Computed values

Compound & System & Theory & Remark & Result \\
\hline
sapphire (Al2O3) & point defect Re_{Al}, energetically preferred configuration in each charge state & DD-r²SCAN & the supercell may bias an open shell's anisotropy; not checked against measurements & dE_f/dε for biaxial strain in the (001) plane, tension positive, q = 0 -239 meV/%; lowest slope of formation energy vs. tensile strain among defect orientations, uniaxial stress along [100], charge 0 -91 meV/%; strain derivative of the defect formation energy for uniaxial stress along [100] (tensile strain positive), charge state 0, maximum over defect orientations -73 meV/% \\
rutile SnO2 & point defect Os_{Sn}, energetically preferred configuration in each charge state & r2SCAN & the supercell may bias an open shell's anisotropy; not checked against measurements & formation energy shift per percent of tensile biaxial (001) strain, q = +1, at E_F = E_V 73 meV/%; dE_f/dε (uniaxial stress ∥ [100], tensile ε > 0, q = +1, E_F = E_VBM) 15 meV/% \\